CsInO2 (cesium indium oxide) in #166; HSE06; calculated least direct gap: 3.60 eV; calculated band gap with spin-orbit coupling: 3.59 eV